Computed values

* FePt6Au (P4/mmm, tetragonal): DFT (LDA) atomic volume 14.6 Å³ per atom